Computed values

crystal & system & theory & remark & quadrupole coupling C_Q of ¹¹⁵In [MHz] & field-gradient asymmetry η \\
\hline
amorphous InGaZnO4 with a low mass density of 4.75 g cm⁻³ & In atom (bonded to 5 O; to 6 O without the defect; 2.23 Å from the defect) at an O vacancy (charge +2; the missing O was bonded to 3 In; nearest metals In at 2.2 Å, In at 2.3 Å, In at 2.6 Å, Ga at 3.3 Å and Zn at 3.7 Å) & r2SCAN & such values missed their lab check, which had only other elements; a learned potential made the glass; includes a lasting rearrangement of the glass & 295 & 0.49 \\